Simulation summary

| crystal | symmetry | case | theory | net magnetization [Bohr magnetons per atom] |
|---|---|---|---|---|
| MnCo4Ga3 | R-3m | -1.2% biaxial strain in the (0001) plane | DFT (PBEsol) | 0.56 |
| NiC2N2SeS | Cm | +3% uniaxial strain along [010], other dimensions held | HISS | 0.29 |